Calculated properties

CuAlSe2 (P42/m), (101) surface, 8.3 Å film
functional: PBEsol+D3(BJ)
remark: doubtful: it includes the strain energy of another functional's geometry
E_surf: 0.57 J m-2